With r2SCAN+rVV10, we obtain for Sb₂O₃ (100) (valentinite structure) covered by Ir (001) an interfacial separation of 2.03 Å. Calculations on Pt(111) on YPO4(100) (zircon structure) with r2SCAN+rVV10 yield an interfacial separation of 2.06 Å. With r2SCAN+rVV10, we obtain for NaCl (001) (rock salt structure) covered by TiN (001) an interfacial separation of 3.12 Å. Calculations on Pd(111) on MgTiO3(0001) (ilmenite structure) with r2SCAN+rVV10 yield an interfacial separation of 2.16 Å. With r2SCAN+rVV10, we obtain for CaTiO₃ (100) (orthorhombic perovskite structure) covered by Mo (110) an interfacial separation of 1.45 Å. With r2SCAN+rVV10, we obtain for LaAlO₃ (10−14) (rhombohedral perovskite structure) covered by Ni (001) an interfacial separation of 1.61 Å. With r2SCAN+rVV10, we obtain for Ti-terminated PbTiO₃ (100) (tetragonal perovskite structure) covered by Sb (0001) an interfacial separation of 2.89 Å. Calculations on YPO₄ (100) (zircon structure) covered by Tl (0001) with r2SCAN+rVV10 yield an interfacial separation of 2.38 Å. Calculations on BaF₂ (110) (fluorite structure) covered by Zn (0001) with r2SCAN+rVV10 yield an interfacial separation of 2.68 Å. Calculations on CaTiO₃ (001) (orthorhombic perovskite structure) covered by In (101) with r2SCAN+rVV10 yield an interfacial separation of 2.43 Å. Calculations on YF₃ (001) (β-YF3 structure) covered by Ru (0001) with r2SCAN+rVV10 yield an interfacial separation of 2.17 Å. With r2SCAN+rVV10, we obtain for HfO₂ (001) (tetragonal zirconia structure) covered by Co (0001) an interfacial separation of 1.60 Å.